| formula | case | method | remark | interfacial Zr–O contact density (Zr in the film, O in the electrode) [per nm²] | smallest interatomic separation between film-side Zr and electrode-side O [angstrom] | mean contact distance d(Zr_film–O_electrode) [angstrom] | interfacial Hf–Ir contact density (Hf in the film, Ir in the electrode) [per nm²] | smallest interatomic separation between film-side Hf and electrode-side Ir [angstrom] | mean contact distance d(Hf_film–Ir_electrode) [angstrom] |
|---|---|---|---|---|---|---|---|---|---|
| O-terminated IrO2(100) / Hf0.5Zr0.5O2 (001) (monoclinic, space group P21/c) / O-terminated IrO2(100) capacitor with shorted electrodes | 8 cation planes thick, ordered alloy, clamped to the polar phase's lattice, twofold axis a along the polar phase's long axis, rutile IrO2 strained to fit the film, abrupt single-domain model, at the narrower of its two interfaces | r2SCAN+rVV10 | not checked against measurements; the film reconstructed here | 5.0 | 2.10 | 2.40 | 7.6 | 2.75 | 3.31 |